With r2SCAN with half a core hole, we obtain for an O atom (neighbours In at 2.06 Å (which has 5 O), In at 2.09 Å (5 O), In at 2.15 Å (5 O)) in a-InGaZnO (In:Ga:Zn = 3:1:1) (defect-free quenched configuration #1, spectral broadening 1 eV, measured ZnO peak used as the energy calibration standard) (remark: such values missed their lab check; a learned potential made the glass) a photon energy at which the O K-edge absorption cross section first reaches 0.25 Mb of 531.48 eV, an O K-edge XAS centroid (528–548 eV) of 538.22 eV and an O K-edge XAS peak position (only peak) of 536.5 eV.
With LAK with a full core hole on r2SCAN geometries, we obtain for an O atom (neighbours Zn at 1.89 Å (which has 4 O), Zn at 1.96 Å (4 O), In at 2.05 Å (6 O)) in amorphous In-Ga-Zn oxide (In:Ga:Zn = 1:3:6) (defect-free, quenched sample 4, 1 eV broadening, energy scale calibrated to ZnO's measured peak) (remark: such values missed their lab check; a learned potential made the glass) a photon energy at which the O K-edge absorption cross section first reaches 0.25 Mb of 531.38 eV, an O K-edge XAS centroid (528–548 eV) of 538.06 eV, an O K-edge XANES peak energy (peak 1 of 2) of 532.9 eV and an energy of the 2nd of 2 peaks in the O K-edge XANES of 537.4 eV.
Calculations on an O atom (neighbours Ga at 1.86 Å (which has 4 O), In at 2.10 Å (6 O), In at 2.11 Å (6 O)) in a-InGaZnO (In:Ga:Zn = 4:2:3) (quench 3, defect-free, rearranged to lower energy, 1 eV broadening, energies calibrated to expt. ZnO peak) with r2SCAN with a full core hole (remark: such values missed their lab check; a learned potential made the glass) yield a photon energy at which the O K-edge absorption cross section first reaches 0.25 Mb of 531.66 eV, an O K-edge XAS centroid (528–548 eV) of 538.36 eV, an O K-edge XANES peak energy (peak 1 of 3) of 533.5 eV, an energy of the 2nd of 3 peaks in the O K-edge XANES of 537.1 eV and an energy position of peak 3 of 3 in the O K-edge absorption spectrum of 538.9 eV.
Calculations on an O atom (neighbours Ga at 1.83 Å (which has 5 O), In at 2.05 Å (5 O), In at 2.12 Å (5 O)) in a-In-Ga-O (cation ratio In:Ga = 1:1) (defect-free quenched configuration #4, spectral broadening 1 eV, measured ZnO peak used as the energy calibration standard) with LAK with a full core hole on r2SCAN geometries (remark: such values missed their lab check; a learned potential made the glass) yield a photon energy at which the O K-edge absorption cross section first reaches 0.25 Mb of 532.06 eV, an O K-edge XAS centroid (528–548 eV) of 538.51 eV, an O K-edge XANES peak energy (peak 1 of 2) of 534.3 eV and an energy of the 2nd of 2 peaks in the O K-edge XANES of 537.7 eV.
With r2SCAN with a full core hole, we obtain for an O atom (neighbours Zn at 1.87 Å (which has 3 O), Zn at 2.06 Å (5 O), In at 2.09 Å (5 O), Zn at 2.13 Å (5 O); 2.45 Å from the defect) at an O vacancy (charge +2; the missing O was bonded to 1 In and 3 Zn; nearest metals Zn at 2.0 Å, Zn at 2.3 Å, In at 2.6 Å, Zn at 2.7 Å and Zn at 3.3 Å) in amorphous In-Zn oxide (In:Zn = 1:3) (1 eV broadening, energy scale calibrated to ZnO's measured peak) (remark: such values missed their lab check; a learned potential made the glass) a photon energy at which the O K-edge absorption cross section first reaches 0.25 Mb of 531.66 eV, an O K-edge XAS centroid (528–548 eV) of 538.76 eV, an O K-edge XANES peak energy (peak 1 of 3) of 533.5 eV, an energy of the 2nd of 3 peaks in the O K-edge XANES of 541.4 eV and an energy position of peak 3 of 3 in the O K-edge absorption spectrum of 546.1 eV.
With r2SCAN with half a core hole, we obtain for the mean spectrum of 8 random O atoms in a-In-Ga-O (cation ratio In:Ga = 3:1) (defect-free quenched configuration #1, spectral broadening 1 eV, measured ZnO peak used as the energy calibration standard) (remark: such values missed their lab check; a learned potential made the glass) a photon energy at which the O K-edge absorption cross section first reaches 0.25 Mb of 531.84 eV, an O K-edge XAS centroid (528–548 eV) of 538.64 eV, an O K-edge XANES peak energy (peak 1 of 2) of 533.8 eV and an energy of the 2nd of 2 peaks in the O K-edge XANES of 538.5 eV.
Calculations on an O atom (neighbours Ga at 1.87 Å (which has 4 O), Zn at 1.96 Å (4 O), Zn at 2.04 Å (4 O), In at 2.17 Å (5 O)) in a-InGaZnO (In:Ga:Zn = 3:1:2) (defect-free quenched configuration #1, spectral broadening 1 eV, measured ZnO peak used as the energy calibration standard) with r2SCAN with a full core hole (remark: such values missed their lab check; a learned potential made the glass) yield a photon energy at which the O K-edge absorption cross section first reaches 0.25 Mb of 532.37 eV, an O K-edge XAS centroid (528–548 eV) of 538.68 eV, an O K-edge XANES peak energy (peak 1 of 2) of 534.2 eV and an energy of the 2nd of 2 peaks in the O K-edge XANES of 536.3 eV.
With LAK with a full core hole on r2SCAN geometries, we obtain for an O atom (neighbours Ga at 1.83 Å (which has 4 O), Ga at 1.93 Å (5 O), Zn at 2.04 Å (4 O)) in amorphous phase of InGaZnO$_4$ (3 K/ps quench) (defect-free quenched configuration #4, spectral broadening 1 eV, measured ZnO peak used as the energy calibration standard) (remark: such values missed their lab check; a learned potential made the glass) a photon energy at which the O K-edge absorption cross section first reaches 0.25 Mb of 532.21 eV, an O K-edge XAS centroid (528–548 eV) of 538.64 eV, an O K-edge XANES peak energy (peak 1 of 4) of 534.3 eV, an energy of the 2nd of 4 peaks in the O K-edge XANES of 537.5 eV, an energy position of peak 3 of 4 in the O K-edge absorption spectrum of 539.1 eV and an O K-edge XANES peak energy (peak 4 of 4) of 545.5 eV.